First-principles data

* orthorhombic YMnO3 (Pnma): r²SCAN+U average spin moment per Mn atom including induced moments 4 Bohr magnetons
* MoBrCl₃ (P1̄): r²SCAN+U+rVV10 average spin moment per Mo atom including induced moments 2 Bohr magnetons
* ordered Cs₀.₅K₀.₅FeBr₄ (P1̄): r²SCAN+U+rVV10 average spin moment per Fe atom including induced moments 5 Bohr magnetons
* Mg₂NbMoO₆ (R3): r²SCAN+U average spin moment per Mo atom including induced moments 3 Bohr magnetons